Computed values

Within r²SCAN+rVV10, RaHfF₆ (R3̄m) is found to have an E_form of -4.17 eV per atom.
Within r²SCAN+U, K₂CuMnF₆ (P4/mbm) is found to have an E_form of -2.73 eV per atom.